Computed values

interstitial F at the Σ3 (111)[1-10] symmetric tilt grain boundary in CsCl-type IrAl, one solute atom per 0.62 nm² by DFT-PBEsol (remark: not checked against measurements) -> energy of the solute at its most stable segregation site minus that at an interstitial site in bulk IrAl -3.47 eV